First-principles data

## PtNiF<sub>6</sub> (R-3)
r2SCAN results
maximum zone-centre phonon frequency ω<sub>max</sub> of the modelled cell: 587.1 cm^-1
maximum site-projected spin moment: 1.735 μB

## AgLuSSe (R-3m)
r2SCAN results
volume: 22.5 Å^3/atom

## CuGePSe (R3m)
PBEsol results
density of states within about 0.2 eV of the Fermi energy: 0.180 states/eV per atom
⟨v<sub>F</sub>⟩: 4.160 10⁵ m/s

## MgNiO2 (P4/mmm)
PBEsol results
remark: doubtful
lowest zone-center optical phonon frequency (negative if imaginary): 212.6 cm^-1

## NiAs-type MgO (P6<sub>3</sub>/mmc)
HSE06 results
calculated bandgap energy: 4.75 eV
experimental value: MgO (phase not stated): band gap 7.8 eV (bulk value, approximate)

## Mg<sub>5</sub>CaSe<sub>6</sub> (C2/m), pressurized to 8 GPa
PBEsol results
remark: without LO-TO splitting
highest phonon wavenumber at q = 0 (without LO–TO splitting): 349 cm^-1

## TiZr<sub>3</sub>Se<sub>2</sub>Te<sub>6</sub> (P2/m), +2% biaxial (001) strain at constant perpendicular cell length
r²SCAN+D3(BJ) results
mean nearest-neighbour (NN) spacing: 2.772 angstrom
distance from selenium to the closest atom in its first coordination shell: 2.690 angstrom
distance from selenium to the furthest atom in its first coordination sphere: 2.717 angstrom

## In<sub>2</sub>Ni<sub>3</sub>Ca (P6/mmm)
HSE06 results
remark: doubtful: it includes the strain energy of another functional's geometry
formation energy: -0.20 eV/atom

## ordered GaP<sub>0.5</sub>Sb<sub>0.5</sub> (I-42d)
r2SCAN results
formation energy: -0.34 eV/atom

## AgCu2SbTe4 (I-42m), +0.75% biaxial strain in the (110) plane
r2SCAN results
remark: without LO-TO splitting
highest phonon wavenumber at q = 0 (without LO–TO splitting): 169 cm^-1

## Lu<sub>4</sub>S<sub>2</sub>TeSeH<sub>4</sub> (C2/m)
PBEsol results
low-frequency dielectric constant: 16.9

## Pt<sub>2</sub>WS<sub>6</sub> (C2/m)
rVV10 results
remark: without LO-TO splitting
highest phonon wavenumber at q = 0 (without LO–TO splitting): 335 cm^-1

## Sn2As2Te5 (Cm)
PBEsol results
remark: doubtful
density of states within about 0.2 eV of the Fermi energy: 0.206 states/eV per atom

## SnIn<sub>2</sub>TeO<sub>8</sub> (Cmmm), pressurized to 6 GPa
HSE06 results
lowest zone-center optical phonon frequency (negative if imaginary): 82.06 cm^-1

## In<sub>2</sub>Ir<sub>3</sub>CoZr<sub>2</sub> (C222), +2% equibiaxial strain in (010)
mBEEF results
density of states within about 0.2 eV of the Fermi energy: 0.374 states/eV per atom

## Pd<sub>2</sub>LaMg (R-3m)
r2SCAN results
basal-plane resistivity due to electron-phonon scattering at 300 K: 13.94 uOhm cm
phonon-limited electrical resistivity ρ<sub>c</sub> at 300 K: 33.22 uOhm cm
electron-phonon coupling strength λ: 0.272
electron mean free path at 300 K: 10.45 nm